Simulation summary

Calculations on PtNiAl2 (space group I4/mmm) with DFT-PBEsol yield a mean atomic volume of 13.2 Å³ per atom.